Relaxed structures from a DFT study of the reaction Si* + 2 AlCl3(g) → [2 Al in Si's place, with 2 Cl adsorbed]* + SiCl4(g) at a top Si atom (originally bonded to 4 O) on amorphous SiO2 with 1.4 free OH per nm²

They can include metastable forms and reference structures, such as a clean host or a free molecule. Learned potentials proposed many of the starting structures, and made any amorphous part.

A slab (Al2Cl2H8O58Si28), relaxed in r2SCAN+rVV10 with the first 34 atoms held:
98
Lattice="12.0481 0 0 -0.1842 12.0409 0 0 0 30" pbc="T T F"
H 6.495 8.504 6
H 1.397 2.37 6.221
H 5.891 4.253 6.189
H 11.44 11.547 6.235
O 0.269 11.591 6.618
O 0.771 2.226 6.933
O 8.161 3.645 7.092
H 10.633 4.226 7.212
Si 6.606 3.958 7.436
Si 6.571 8.685 7.449
Si 0.771 0.764 7.654
O 7.192 10.182 7.744
H 2.94 4.14 7.884
Si 9.444 3.98 8.027
O 5.941 2.668 8.148
O 7.549 7.546 8.092
O 5.076 8.57 8.086
O 2.237 0.405 8.21
O 6.488 5.182 8.481
O 9.145 0.083 8.704
O 11.695 0.874 8.784
O 9.067 5.368 8.81
O 3.884 10.753 8.875
O 9.703 2.679 8.951
Si 7.654 6.183 8.968
Si 7.948 10.878 9.001
Si 3.326 0.06 9.346
Si 10.2 1.178 9.301
Si 4.285 9.267 9.312
O 8.806 9.659 9.647
O 2.968 8.441 9.835
O 6.863 11.426 10.101
O 5.329 9.28 10.562
O 2.308 11.819 10.685
Si 3.027 4.294 9.379
O 4.464 1.145 9.638
Si 5.361 2.467 9.623
O 3.03 5.884 9.586
O 4.411 3.705 10.02
O 1.807 3.636 10.235
O 6.699 2.349 10.526
O 7.295 6.428 10.525
Si 2.834 7.06 10.653
O 10.386 1.081 10.883
Si 9.129 9.437 11.266
O 1.407 6.909 11.396
O 9.091 3.201 11.617
O 11.756 3.228 11.744
O 4.095 7.109 11.683
O 10.579 9.996 11.698
Si 7.072 11.529 11.695
Si 7.683 2.443 11.772
Si 1.323 3.373 11.772
O 8.946 7.908 11.789
Si 10.453 2.319 11.94
Si 5.003 8.438 11.938
Si 7.603 6.995 12.002
O 7.998 10.284 12.074
Si 1.995 0.309 12.151
O 8.147 0.85 12.162
O 1.977 1.95 12.246
O 6.41 7.958 12.548
O 0.311 11.814 12.461
O 5.759 11.777 12.593
O 1.661 4.684 12.714
Si 1.024 6.224 12.832
O 4.18 9.422 12.879
O 6.841 2.971 13
Si 11.279 10.717 12.998
O 7.709 5.814 13.094
O 11.506 6.047 13.164
O 2.857 11.749 13.239
O 10.333 1.654 13.376
O 0.101 9.578 13.768
Si 9.136 0.587 13.94
O 1.586 7.304 13.936
Si 3.6 10.484 13.937
O 10.057 11.354 13.901
Si 6.016 11.961 14.244
O 7.607 11.625 14.388
Si 7.051 2.579 14.574
Al 10.569 6.019 14.579
Si 1.216 8.754 14.639
Si 7.689 5.374 14.695
O 5.926 1.423 14.825
O 8.487 1.872 14.83
O 2.537 9.669 14.82
O 4.859 11.001 14.847
O 9.243 5.046 14.954
O 6.888 4.04 15.225
H 7.014 7.448 15.229
Cl 9.819 8.095 15.194
O 6.991 6.548 15.56
O 11.551 5.967 16.121
O 0.67 8.503 16.121
H 11.355 5.22 16.697
Al 11.418 7.66 16.77
Cl 10.792 7.746 18.741

A slab (Al2Cl2H8O58Si28), relaxed in r2SCAN+rVV10 with the first 34 atoms held:
98
Lattice="12.0481 0 0 -0.1842 12.0409 0 0 0 30" pbc="T T F"
H 6.495 8.504 6
H 1.397 2.37 6.221
H 5.891 4.253 6.189
H 11.44 11.547 6.235
O 0.269 11.591 6.618
O 0.771 2.226 6.933
O 8.161 3.645 7.092
H 10.633 4.226 7.212
Si 6.606 3.958 7.436
Si 6.571 8.685 7.449
Si 0.771 0.764 7.654
O 7.192 10.182 7.744
H 2.94 4.14 7.884
Si 9.444 3.98 8.027
O 5.941 2.668 8.148
O 7.549 7.546 8.092
O 5.076 8.57 8.086
O 2.237 0.405 8.21
O 6.488 5.182 8.481
O 9.145 0.083 8.704
O 11.695 0.874 8.784
O 9.067 5.368 8.81
O 3.884 10.753 8.875
O 9.703 2.679 8.951
Si 7.654 6.183 8.968
Si 7.948 10.878 9.001
Si 3.326 0.06 9.346
Si 10.2 1.178 9.301
Si 4.285 9.267 9.312
O 8.806 9.659 9.647
O 2.968 8.441 9.835
O 6.863 11.426 10.101
O 5.329 9.28 10.562
O 2.308 11.819 10.685
Si 2.963 4.303 9.37
O 4.466 1.153 9.644
Si 5.327 2.506 9.623
O 2.972 5.891 9.578
O 4.342 3.718 9.999
O 1.744 3.645 10.234
O 7.326 6.42 10.534
O 6.603 2.557 10.606
Si 2.833 7.065 10.654
O 10.44 1.085 10.88
Si 9.127 9.462 11.285
O 1.417 6.934 11.421
O 9.116 3.228 11.561
O 4.103 7.104 11.672
Si 7.088 11.57 11.679
Si 7.699 2.473 11.757
O 11.759 3.209 11.849
Si 1.322 3.371 11.789
O 8.961 7.926 11.803
O 10.557 10.042 11.79
Si 10.432 2.316 11.932
Si 5.021 8.429 11.934
O 8.114 0.898 11.954
Si 7.628 6.995 12.013
O 7.994 10.31 12.079
Si 2.025 0.31 12.161
O 2.006 1.953 12.244
O 6.423 7.943 12.532
O 0.346 11.817 12.519
O 5.789 11.804 12.614
O 1.69 4.687 12.717
Si 1.067 6.232 12.851
O 4.213 9.417 12.887
O 7.072 2.938 13.137
O 7.744 5.81 13.11
Si 11.33 10.712 13.073
O 11.551 6.075 13.187
O 2.903 11.753 13.238
O 10.238 1.642 13.369
O 0.162 9.546 13.788
Si 3.656 10.492 13.94
O 1.659 7.29 13.964
O 10.205 11.369 14.107
Si 9.265 0.562 14.165
Si 6.075 11.973 14.243
O 7.689 11.655 14.336
Al 10.626 6.035 14.603
Si 7.217 2.536 14.705
Si 7.757 5.348 14.697
Si 1.291 8.743 14.661
O 2.596 9.682 14.837
O 6.049 1.41 14.904
O 9.314 5.031 14.944
O 4.917 11.016 14.851
O 8.622 1.8 15.118
O 7 4.013 15.324
Cl 9.877 8.084 15.276
O 7.091 6.599 15.484
O 11.627 5.951 16.132
O 0.757 8.49 16.15
H 6.67 6.406 16.323
H 11.452 5.193 16.699
Al 11.505 7.641 16.793
Cl 10.925 7.691 18.786

A slab (Al2Cl2H8O58Si28), relaxed in r2SCAN+rVV10 with the first 34 atoms held:
98
Lattice="12.0481 0 0 -0.1842 12.0409 0 0 0 30" pbc="T T F"
H 6.495 8.504 6
H 1.397 2.37 6.221
H 5.891 4.253 6.189
H 11.44 11.547 6.235
O 0.269 11.591 6.618
O 0.771 2.226 6.933
O 8.161 3.645 7.092
H 10.633 4.226 7.212
Si 6.606 3.958 7.436
Si 6.571 8.685 7.449
Si 0.771 0.764 7.654
O 7.192 10.182 7.744
H 2.94 4.14 7.884
Si 9.444 3.98 8.027
O 5.941 2.668 8.148
O 7.549 7.546 8.092
O 5.076 8.57 8.086
O 2.237 0.405 8.21
O 6.488 5.182 8.481
O 9.145 0.083 8.704
O 11.695 0.874 8.784
O 9.067 5.368 8.81
O 3.884 10.753 8.875
O 9.703 2.679 8.951
Si 7.654 6.183 8.968
Si 7.948 10.878 9.001
Si 3.326 0.06 9.346
Si 10.2 1.178 9.301
Si 4.285 9.267 9.312
O 8.806 9.659 9.647
O 2.968 8.441 9.835
O 6.863 11.426 10.101
O 5.329 9.28 10.562
O 2.308 11.819 10.685
Si 2.952 4.306 9.372
O 4.467 1.154 9.646
Si 5.324 2.512 9.625
O 2.958 5.894 9.591
O 4.33 3.719 9.995
O 1.731 3.653 10.239
O 7.315 6.431 10.528
O 6.588 2.591 10.62
Si 2.831 7.071 10.663
O 10.46 1.095 10.877
Si 9.121 9.467 11.29
O 1.42 6.952 11.445
O 9.117 3.237 11.554
O 4.105 7.112 11.678
Si 7.091 11.583 11.676
Si 7.702 2.477 11.754
Si 1.315 3.378 11.796
O 8.957 7.929 11.806
O 10.545 10.05 11.812
O 8.125 0.904 11.896
Si 10.428 2.321 11.932
O 11.753 3.221 11.87
Si 5.028 8.433 11.935
Si 7.63 6.985 12.009
O 7.979 10.308 12.08
Si 2.029 0.314 12.162
O 1.997 1.957 12.241
O 0.358 11.806 12.533
O 6.425 7.937 12.554
O 5.801 11.835 12.619
O 1.691 4.694 12.726
Si 1.075 6.242 12.873
O 4.239 9.431 12.892
O 7.728 5.794 13.093
Si 11.337 10.709 13.092
O 7.105 2.905 13.157
O 11.566 6.084 13.237
O 2.924 11.772 13.23
O 10.227 1.634 13.361
O 0.163 9.53 13.795
Si 3.675 10.513 13.935
O 1.678 7.29 13.996
O 10.233 11.373 14.146
Si 9.293 0.565 14.204
Si 6.093 11.999 14.248
O 7.709 11.671 14.322
Si 7.257 2.543 14.735
Si 7.756 5.369 14.702
Al 10.657 6.054 14.67
Si 1.309 8.756 14.676
O 2.611 9.703 14.822
O 4.938 11.03 14.848
O 6.083 1.419 14.94
O 9.316 5.083 14.942
H 6.919 7.404 15.102
O 8.657 1.795 15.161
O 7.033 4.024 15.326
Cl 9.884 8.093 15.384
O 7.04 6.558 15.535
O 11.666 6.024 16.178
O 0.799 8.538 16.176
H 0.4 5.48 16.307
Al 11.553 7.708 16.861
Cl 11.041 7.85 18.861

A slab (Al2Cl2H8O58Si28), relaxed in r2SCAN+rVV10 with the first 34 atoms held:
98
Lattice="12.0481 0 0 -0.1842 12.0409 0 0 0 30" pbc="T T F"
H 6.495 8.504 6
H 1.397 2.37 6.221
H 5.891 4.253 6.189
H 11.44 11.547 6.235
O 0.269 11.591 6.618
O 0.771 2.226 6.933
O 8.161 3.645 7.092
H 10.633 4.226 7.212
Si 6.606 3.958 7.436
Si 6.571 8.685 7.449
Si 0.771 0.764 7.654
O 7.192 10.182 7.744
H 2.94 4.14 7.884
Si 9.444 3.98 8.027
O 5.941 2.668 8.148
O 7.549 7.546 8.092
O 5.076 8.57 8.086
O 2.237 0.405 8.21
O 6.488 5.182 8.481
O 9.145 0.083 8.704
O 11.695 0.874 8.784
O 9.067 5.368 8.81
O 3.884 10.753 8.875
O 9.703 2.679 8.951
Si 7.654 6.183 8.968
Si 7.948 10.878 9.001
Si 3.326 0.06 9.346
Si 10.2 1.178 9.301
Si 4.285 9.267 9.312
O 8.806 9.659 9.647
O 2.968 8.441 9.835
O 6.863 11.426 10.101
O 5.329 9.28 10.562
O 2.308 11.819 10.685
Si 3.062 4.286 9.362
O 3.142 5.88 9.52
O 4.476 1.135 9.641
Si 5.377 2.457 9.63
O 4.427 3.69 10.03
O 1.833 3.63 10.206
O 7.351 6.404 10.541
O 6.699 2.369 10.561
Si 2.862 7.03 10.592
O 10.398 1.068 10.877
O 1.391 6.766 11.22
Si 9.111 9.468 11.261
O 9.136 3.203 11.606
O 10.559 10.061 11.647
O 11.798 3.204 11.731
Si 1.365 3.338 11.741
O 4.076 7.118 11.675
Si 7.056 11.562 11.704
Si 7.713 2.473 11.787
O 8.98 7.947 11.786
Si 10.485 2.306 11.928
Si 7.673 6.992 12.016
Si 5.016 8.425 11.951
O 7.974 10.305 12.077
Si 1.994 0.285 12.152
O 8.154 0.873 12.163
O 2.016 1.923 12.236
O 6.42 7.898 12.519
O 0.301 11.821 12.463
O 5.748 11.854 12.608
O 1.744 4.639 12.673
Si 1.132 6.179 12.72
O 6.944 3.048 13.045
O 4.24 9.391 12.975
Si 11.256 10.727 12.96
O 7.911 5.851 13.129
O 2.805 11.668 13.248
O 11.688 6.111 13.302
O 10.37 1.618 13.352
O 1.861 7.361 13.613
O 0.054 9.52 13.673
Si 9.161 0.574 13.947
O 10.058 11.325 13.912
Si 3.572 10.448 13.996
Si 6.19 0.024 14.266
Si 1.188 8.621 14.403
O 7.591 11.67 14.383
Si 7.248 2.686 14.61
Si 7.983 5.666 14.769
O 2.425 9.603 14.841
O 6.052 1.558 14.865
O 8.616 1.865 14.879
Al 11.148 6.338 14.916
O 4.799 11.125 14.862
O 7.414 4.174 15.24
O 9.511 5.958 15.189
O 7.069 6.772 15.514
H 6.128 6.615 15.614
O 0.267 7.801 15.552
O -0.004 5.482 16.246
H 11.669 4.737 16.72
Cl 2.99 6.663 16.873
Al 0.908 6.877 16.984
Cl 0.062 7.425 18.809

A slab (Al2Cl2H8O58Si28), relaxed in r2SCAN+rVV10 with the first 34 atoms held:
98
Lattice="12.0481 0 0 -0.1842 12.0409 0 0 0 30" pbc="T T F"
H 6.495 8.504 6
H 1.397 2.37 6.221
H 5.891 4.253 6.189
H 11.44 11.547 6.235
O 0.269 11.591 6.618
O 0.771 2.226 6.933
O 8.161 3.645 7.092
H 10.633 4.226 7.212
Si 6.606 3.958 7.436
Si 6.571 8.685 7.449
Si 0.771 0.764 7.654
O 7.192 10.182 7.744
H 2.94 4.14 7.884
Si 9.444 3.98 8.027
O 5.941 2.668 8.148
O 7.549 7.546 8.092
O 5.076 8.57 8.086
O 2.237 0.405 8.21
O 6.488 5.182 8.481
O 9.145 0.083 8.704
O 11.695 0.874 8.784
O 9.067 5.368 8.81
O 3.884 10.753 8.875
O 9.703 2.679 8.951
Si 7.654 6.183 8.968
Si 7.948 10.878 9.001
Si 3.326 0.06 9.346
Si 10.2 1.178 9.301
Si 4.285 9.267 9.312
O 8.806 9.659 9.647
O 2.968 8.441 9.835
O 6.863 11.426 10.101
O 5.329 9.28 10.562
O 2.308 11.819 10.685
Si 2.978 4.297 9.357
O 3.062 5.889 9.53
Si 5.339 2.505 9.633
O 4.481 1.143 9.651
O 4.337 3.7 10.004
O 1.747 3.646 10.21
O 7.366 6.415 10.543
O 6.595 2.628 10.641
Si 2.852 7.044 10.612
O 10.471 1.084 10.871
O 1.399 6.813 11.289
Si 9.106 9.51 11.281
O 9.159 3.245 11.546
O 4.091 7.126 11.67
Si 7.076 11.618 11.681
Si 7.729 2.509 11.76
Si 1.36 3.343 11.769
O 8.995 7.978 11.791
O 10.525 10.133 11.754
O 8.126 0.931 11.864
Si 10.455 2.31 11.921
O 11.799 3.186 11.87
Si 5.042 8.423 11.95
Si 7.713 6.992 12.012
O 7.954 10.329 12.084
Si 2.034 0.298 12.162
O 2.057 1.936 12.23
O 6.441 7.875 12.542
O 0.344 11.847 12.524
O 5.799 11.915 12.643
O 1.777 4.646 12.683
Si 1.181 6.188 12.781
O 4.311 9.4 12.998
Si 11.326 10.736 13.041
O 7.981 5.853 13.124
O 7.191 2.954 13.186
O 2.873 11.685 13.242
O 10.235 1.602 13.338
O 11.747 6.125 13.385
O 1.941 7.344 13.686
O 0.152 9.501 13.655
Si 3.648 10.476 14.003
Si 9.328 0.545 14.222
O 10.25 11.342 14.151
Si 6.273 0.07 14.276
O 7.704 11.719 14.315
Si 1.276 8.63 14.438
Si 7.468 2.642 14.758
Si 8.044 5.673 14.769
H 6.556 7.331 14.899
O 2.503 9.634 14.856
O 4.886 11.155 14.869
O 6.219 1.552 14.987
Al 11.196 6.404 14.986
O 8.791 1.775 15.219
O 9.544 6.066 15.219
O 7.649 4.154 15.315
O 6.943 6.645 15.448
O 0.322 7.865 15.595
O -0.009 5.58 16.369
H 11.621 4.875 16.87
Cl 2.978 6.773 17.044
Al 0.903 6.99 17.086
Cl -0.028 7.614 18.847

A slab (Al2Cl2H8O58Si28), relaxed in r2SCAN+rVV10 with the first 34 atoms held:
98
Lattice="12.0481 0 0 -0.1842 12.0409 0 0 0 30" pbc="T T F"
H 6.495 8.504 6
H 1.397 2.37 6.221
H 5.891 4.253 6.189
H 11.44 11.547 6.235
O 0.269 11.591 6.618
O 0.771 2.226 6.933
O 8.161 3.645 7.092
H 10.633 4.226 7.212
Si 6.606 3.958 7.436
Si 6.571 8.685 7.449
Si 0.771 0.764 7.654
O 7.192 10.182 7.744
H 2.94 4.14 7.884
Si 9.444 3.98 8.027
O 5.941 2.668 8.148
O 7.549 7.546 8.092
O 5.076 8.57 8.086
O 2.237 0.405 8.21
O 6.488 5.182 8.481
O 9.145 0.083 8.704
O 11.695 0.874 8.784
O 9.067 5.368 8.81
O 3.884 10.753 8.875
O 9.703 2.679 8.951
Si 7.654 6.183 8.968
Si 7.948 10.878 9.001
Si 3.326 0.06 9.346
Si 10.2 1.178 9.301
Si 4.285 9.267 9.312
O 8.806 9.659 9.647
O 2.968 8.441 9.835
O 6.863 11.426 10.101
O 5.329 9.28 10.562
O 2.308 11.819 10.685
Si 3.031 4.288 9.376
O 4.468 1.141 9.637
Si 5.363 2.463 9.623
O 3.056 5.88 9.569
O 4.411 3.697 10.023
O 1.806 3.633 10.227
O 6.7 2.346 10.526
O 7.294 6.432 10.523
Si 2.847 7.052 10.636
O 10.394 1.087 10.884
Si 9.123 9.438 11.269
O 1.415 6.889 11.36
O 9.093 3.201 11.617
O 4.097 7.107 11.679
O 10.571 9.997 11.706
Si 7.065 11.531 11.697
Si 7.686 2.441 11.771
O 11.759 3.235 11.76
Si 1.329 3.369 11.767
O 8.942 7.91 11.796
Si 10.456 2.322 11.946
Si 5.002 8.438 11.939
Si 7.603 6.996 12.002
O 7.987 10.282 12.074
Si 1.99 0.297 12.153
O 8.146 0.849 12.163
O 1.963 1.937 12.24
O 0.322 11.77 12.491
O 6.403 7.947 12.553
O 5.751 11.788 12.592
O 1.708 4.676 12.698
Si 1.066 6.218 12.806
O 4.184 9.415 12.893
O 6.844 2.976 12.999
Si 11.263 10.695 13.023
O 7.685 5.794 13.077
O 11.559 6.031 13.147
O 2.871 11.757 13.23
O 10.329 1.646 13.377
O 0.03 9.531 13.82
Si 9.129 0.586 13.944
O 1.633 7.317 13.889
Si 3.589 10.486 13.938
O 10.04 11.348 13.912
Si 6.002 11.974 14.245
O 7.591 11.634 14.39
Si 7.054 2.589 14.572
Si 7.888 5.29 14.623
Al 10.776 5.776 14.632
Si 1.203 8.727 14.638
O 9.4 4.803 14.734
O 5.918 1.443 14.826
O 8.48 1.873 14.833
O 2.5 9.686 14.804
O 4.846 11.013 14.85
O 6.939 4.082 15.203
H 6.896 7.133 15.527
O 7.696 6.606 15.595
O 10.302 7.273 15.557
H 9.336 7.306 15.736
O 0.708 8.404 16.122
Cl 0.194 5.281 16.272
Al 11.572 7.429 16.817
Cl 10.923 7.606 18.776
